formula & space group & method & polarization-averaged long-wavelength refractive index & linear birefringence (e-ray index minus o-ray index) \\
\hline
LaTlS2 & R3m & DFT (PBEsol) & 2.737 & 0.141 \\